Computed values

* MgAgN (space group Pnma), (010) face, d_slab = 3.6 Å: PBEsol (remark: doubtful) N(E) within ~0.2 eV of E_F 0.264 states/eV per atom
* B1 HfN: LDA (VWN) N(E) within ~0.2 eV of E_F 0.309 states/eV per atom, average v_F 10.81 10⁵ m/s
* PbRuO4 (space group P-421m), (100) surface, 7.1 Å film: PBEsol N(E) within ~0.2 eV of E_F 0.409 states/eV per atom
* Sb2STe2 (space group C2/m): LDA (remark: doubtful) N(E) within ~0.2 eV of E_F 0.059 states/eV per atom